First-principles data

Si(100)-(2×1):Cl with Cl–Si–Si–Cl dimers, C atom (bonded to H, C and N; one of 2 alike) of intact adsorbed imidazole, 0.85 nm⁻² coverage by HSE06 ΔSCF on r²SCAN+rVV10 geometries (remark: not checked against measurements; a bond of the surface opens; less sure, as electrons probably drifted into a level that the hole pulls down) -> core-level C 1s binding-energy shift (relative to C bonded to H, C and N in gaseous imidazole, a mean over 2 such atoms) 0.79 eV
bare (0001) surface of α-Al2O3, C atom (bonded to H and C, and to O of the surface) of intact adsorbed C2H2, 0.73 nm⁻² coverage by HSE06 ΔSCF on r²SCAN+rVV10 geometries (remark: not checked against measurements) -> ΔBE(C 1s) vs. C bonded to H and C in C2H2(g) -0.75 eV
hydroxylated (001) face of monoclinic-phase HfO2 bearing 7.6 bridging OH groups per square nanometer, C atom (bonded to 3 H and C; 4.4 Å above the adsorbate-free surface's top heavy atom) of intact adsorbed acetylacetone (enol), 0.95 nm⁻² coverage by PBEsol ΔSCF on r²SCAN+rVV10 geometries (remark: not checked against measurements; at best metastable, as a reacted form is lower) -> C 1s binding energy shift relative to C bonded to 3 H and C in gas-phase Hacac (1.49 Å from its heavy neighbor) -0.34 eV
(0001)-oriented β-Si3N4 with 6.0 F per nm² and 6.0 NH per nm², C atom (in C4H10Al; bonded to 2 H, C and Al; one of 2 alike) of reacted AlEt3 (split into C4H10AlF (with F from the slab, on F) and C2H5 (on Si)), 0.67 nm⁻² coverage by HSE06 ΔSCF on r²SCAN+rVV10 geometries (remark: not checked against measurements; other products may be lower) -> ΔBE(C 1s) vs. C bonded to 2 H, C and Al in AlEt3(g) -0.77 eV
α-cristobalite SiO2(101) with 4.9 single silanols per nm², C atom (in C4H10O2Sb; bonded to 3 H and C; one of 2 alike) of the adsorbed product of the step O-H* + Sb(OEt)3 → O-Sb(OEt)2* + EtOH, coverage 0.61 per nm² by r²SCAN ΔSCF on r²SCAN+rVV10 geometries (remark: not checked against measurements; the product may have lower forms; less sure, as electrons probably drifted into a level that the hole pulls down) -> core-level C 1s binding-energy shift (relative to C bonded to 3 H and C in gaseous Sb(OEt)3) -0.41 eV, final-state (screening) part of the C 1s shift (relative to C bonded to 3 H and C in gaseous Sb(OEt)3) -0.57 eV
bare (001) surface of C54-TiSi2, C atom (bonded to O and Mo, and to Ti of the surface) of intact adsorbed Mo(CO)6, 0.64 nm⁻² coverage by r²SCAN ΔSCF on r²SCAN+rVV10 geometries (remark: not checked against measurements; the thin slab distorts; the surface is metastable, as it has a lower form; at best metastable, as a reacted form is lower) -> C 1s core-level shift (work function of the adsorbate-free surface added) with respect to C bound to O and Mo in gaseous molybdenum hexacarbonyl -4.08 eV, initial-state part of the C 1s shift (relative to C bonded to O and Mo in gaseous hexacarbonylmolybdenum, after adding the adsorbate-free surface's work function) -0.89 eV, final-state (screening) part of the C 1s shift (relative to C bonded to O and Mo in gaseous hexacarbonylmolybdenum, after adding the adsorbate-free surface's work function) -3.19 eV
bare (111)-oriented copper surface, C atom (bonded to 3 H and O) of intact adsorbed OCH3, 1.14 nm⁻² coverage by RPBE ΔSCF on r²SCAN+rVV10 geometries (remark: not checked against measurements) -> XPS chemical shift of C 1s vs. C bonded to 4 H in CH4(g) (adsorbate-free surface work function added) -0.41 eV
bare Ru(0001), C atom (in C5H4; bonded to H and 2 C, and to Ru of the surface; C-C 1.47 to 1.48 Å, C-surface Ru 2.10 Å; one of 2 alike) of the adsorbed product of the step C5H5* → C5H4* + H* (earlier: Cp is adsorbed alone), coverage 0.99 per nm² by r²SCAN ΔSCF on r²SCAN+rVV10 geometries (remark: not checked against measurements; the product may have lower forms) -> core-level C 1s binding-energy shift (relative to C bonded to H and 2 C in gaseous CpH, C-C 1.35 to 1.46 Å, after adding the adsorbate-free surface's work function) -1.64 eV, initial-state part of the C 1s shift (relative to C bonded to H and 2 C in gaseous CpH, C-C 1.35 to 1.46 Å, after adding the adsorbate-free surface's work function) 1.55 eV, final-state (screening) part of the C 1s shift (relative to C bonded to H and 2 C in gaseous CpH, C-C 1.35 to 1.46 Å, after adding the adsorbate-free surface's work function) -3.19 eV
4H-SiC/SiO2 heterostructure formed on the polar faces (model no. 4), C atom (bonded to 1 C at 1.65 Å and 3 Si at 1.89 to 2.00 Å; 2.1 Å from the defect's centre; 1.3 Å into the 4H-SiC from the interface at the Si face (0001) of 4H-SiC) at a regular C-C bond with added 2 F (charge -2; 0.2 Å into the amorphous SiO2 from the interface at the Si face (0001) of 4H-SiC) in a stack by PBEsol ΔSCF on HSE06 geometries (remark: atoms' shifts narrowly missed their lab check; one small model of the interface; the passivant doesn't stay bonded at the defect) -> C 1s core-level shift (CLS) referenced to the same atom in the defect-free cell -1.09 eV, initial-state C 1s binding energy shift relative to the same atom in the defect-free structure -1.07 eV, final-state (screening) contribution to the C 1s binding energy shift relative to the same atom in the defect-free structure -0.02 eV